{"compound": "La2CoAlO6", "space_group": "R-3", "system": "n-type conduction", "method": "r2SCAN+U with spin–orbit coupling", "Seebeck coefficient at 900 K (doping 1e+18 per cm³) [μV/K]": -766, "Seebeck coefficient at 900 K (doping 1e+19 per cm³) [μV/K]": -567, "Seebeck coefficient at 900 K (doping 1e+20 per cm³) [μV/K]": -370, "Seebeck coefficient at 900 K (doping 1e+21 per cm³) [μV/K]": -179}
{"compound": "Al4Sb3As", "space_group": "P-43m", "system": "holes", "method": "HSE06 with spin–orbit coupling", "Seebeck coefficient at 900 K (doping 1e+18 per cm³) [μV/K]": 606, "Seebeck coefficient at 900 K (doping 1e+19 per cm³) [μV/K]": 410, "Seebeck coefficient at 900 K (doping 1e+20 per cm³) [μV/K]": 224, "Seebeck coefficient at 900 K (doping 1e+21 per cm³) [μV/K]": 94}
{"compound": "SbSe", "space_group": "Imm2", "system": "valence-band holes", "method": "HSE06 with spin–orbit coupling", "Seebeck coefficient at 900 K (doping 1e+18 per cm³) [μV/K]": -4, "Seebeck coefficient at 900 K (doping 1e+19 per cm³) [μV/K]": 17, "Seebeck coefficient at 900 K (doping 1e+20 per cm³) [μV/K]": 128, "Seebeck coefficient at 900 K (doping 1e+21 per cm³) [μV/K]": 87}
{"compound": "SiTeS", "space_group": "P2_1/c", "system": "valence-band holes", "method": "r2SCAN with spin–orbit coupling", "Seebeck coefficient at 900 K (doping 1e+18 per cm³) [μV/K]": 803, "Seebeck coefficient at 900 K (doping 1e+19 per cm³) [μV/K]": 604, "Seebeck coefficient at 900 K (doping 1e+20 per cm³) [μV/K]": 406, "Seebeck coefficient at 900 K (doping 1e+21 per cm³) [μV/K]": 210}
{"compound": "ilmenite AgSbO3", "space_group": "R-3", "system": "electrons", "method": "HSE06 with spin–orbit coupling", "Seebeck coefficient at 900 K (doping 1e+18 per cm³) [μV/K]": -474, "Seebeck coefficient at 900 K (doping 1e+19 per cm³) [μV/K]": -279, "Seebeck coefficient at 900 K (doping 1e+20 per cm³) [μV/K]": -111}
{"compound": "yttrium niobate (YNbO4)", "space_group": "P2/c", "system": "n-type conduction", "method": "HSE06 with spin–orbit coupling", "Seebeck coefficient at 900 K (doping 1e+18 per cm³) [μV/K]": -785, "Seebeck coefficient at 900 K (doping 1e+19 per cm³) [μV/K]": -586, "Seebeck coefficient at 900 K (doping 1e+20 per cm³) [μV/K]": -389, "Seebeck coefficient at 900 K (doping 1e+21 per cm³) [μV/K]": -197}
{"compound": "Sr3Ga3SbSi2O14", "space_group": "P321", "system": "electrons", "method": "r2SCAN with spin–orbit coupling", "Seebeck coefficient at 900 K (doping 1e+18 per cm³) [μV/K]": -533, "Seebeck coefficient at 900 K (doping 1e+19 per cm³) [μV/K]": -336, "Seebeck coefficient at 900 K (doping 1e+20 per cm³) [μV/K]": -155}
{"compound": "Ag4TeO5", "space_group": "I4/m", "system": "n-type conduction", "method": "HSE06 with spin–orbit coupling", "Seebeck coefficient at 900 K (doping 1e+18 per cm³) [μV/K]": -428, "Seebeck coefficient at 900 K (doping 1e+19 per cm³) [μV/K]": -346, "Seebeck coefficient at 900 K (doping 1e+20 per cm³) [μV/K]": -167}
{"compound": "Y6PdBr10", "space_group": "P-1", "system": "n-type conduction", "method": "HSE06 with spin–orbit coupling", "Seebeck coefficient at 900 K (doping 1e+18 per cm³) [μV/K]": -338, "Seebeck coefficient at 900 K (doping 1e+19 per cm³) [μV/K]": -446, "Seebeck coefficient at 900 K (doping 1e+20 per cm³) [μV/K]": -284, "Seebeck coefficient at 900 K (doping 1e+21 per cm³) [μV/K]": -103}
{"compound": "Y2Hf2O5Se2", "space_group": "I4/mmm", "system": "valence-band holes", "method": "HSE06 with spin–orbit coupling", "Seebeck coefficient at 900 K (doping 1e+18 per cm³) [μV/K]": 576, "Seebeck coefficient at 900 K (doping 1e+19 per cm³) [μV/K]": 378, "Seebeck coefficient at 900 K (doping 1e+20 per cm³) [μV/K]": 188, "Seebeck coefficient at 900 K (doping 1e+21 per cm³) [μV/K]": 76}
{"compound": "BiSe2", "space_group": "C2/m", "system": "electrons", "method": "r2SCAN with spin–orbit coupling", "remark": "The undoped crystal's own electrons and holes change the coefficient by 10 μV/K or more up to 10¹⁹ per cm³ at 900 K, and the second set's often at heavier doping and lower temperature too. Those values hang on the gap, and on giving electrons and holes the same relaxation time. r2SCAN usually makes a gap too narrow. HSE06 gives these bands a gap of 0.99 eV", "Seebeck coefficient at 900 K (doping 1e+18 per cm³) [μV/K]": -251, "Seebeck coefficient at 900 K (doping 1e+19 per cm³) [μV/K]": -394, "Seebeck coefficient at 900 K (doping 1e+20 per cm³) [μV/K]": -235, "Seebeck coefficient at 900 K (doping 1e+21 per cm³) [μV/K]": -87}
{"compound": "Ag2BO2F", "space_group": "Cmcm", "system": "electrons", "method": "r2SCAN with spin–orbit coupling", "Seebeck coefficient at 900 K (doping 1e+18 per cm³) [μV/K]": -610, "Seebeck coefficient at 900 K (doping 1e+19 per cm³) [μV/K]": -412, "Seebeck coefficient at 900 K (doping 1e+20 per cm³) [μV/K]": -221, "Seebeck coefficient at 900 K (doping 1e+21 per cm³) [μV/K]": -74}
{"compound": "LaMgCuP2", "space_group": "P3m1", "system": "n-type conduction", "method": "HSE06 with spin–orbit coupling", "Seebeck coefficient at 900 K (doping 1e+18 per cm³) [μV/K]": -618, "Seebeck coefficient at 900 K (doping 1e+19 per cm³) [μV/K]": -512, "Seebeck coefficient at 900 K (doping 1e+20 per cm³) [μV/K]": -319, "Seebeck coefficient at 900 K (doping 1e+21 per cm³) [μV/K]": -146}
{"compound": "Cu2CdSiTe2S2", "space_group": "C2", "system": "n-type conduction", "method": "r2SCAN with spin–orbit coupling", "Seebeck coefficient at 900 K (doping 1e+18 per cm³) [μV/K]": -454, "Seebeck coefficient at 900 K (doping 1e+19 per cm³) [μV/K]": -276, "Seebeck coefficient at 900 K (doping 1e+20 per cm³) [μV/K]": -158}
{"compound": "cadmium selenide (CdSe)", "space_group": "Fm-3m", "system": "valence-band holes", "method": "HSE06 with spin–orbit coupling", "Seebeck coefficient at 900 K (doping 1e+18 per cm³) [μV/K]": -22, "Seebeck coefficient at 900 K (doping 1e+19 per cm³) [μV/K]": 20, "Seebeck coefficient at 900 K (doping 1e+20 per cm³) [μV/K]": 289, "Seebeck coefficient at 900 K (doping 1e+21 per cm³) [μV/K]": 215}
{"compound": "BST50 (BaSrTi2O6)", "space_group": "I4mm", "system": "valence-band holes", "method": "r2SCAN with spin–orbit coupling", "Seebeck coefficient at 900 K (doping 1e+18 per cm³) [μV/K]": 794, "Seebeck coefficient at 900 K (doping 1e+19 per cm³) [μV/K]": 596, "Seebeck coefficient at 900 K (doping 1e+20 per cm³) [μV/K]": 399, "Seebeck coefficient at 900 K (doping 1e+21 per cm³) [μV/K]": 214}